Simulation summary

When perovskite SrTiO3 with 3 Ba for Sr in 8 formula units (one quasi-random cell, stress-free) is calculated with r2SCAN+rVV10 (remark: not checked against measurements), the total energy minus the combined energy of 0.625 SrTiO<sub>3</sub> and 0.375 BaTiO<sub>3</sub>, each in the perovskite structure is 16.3 meV per formula unit.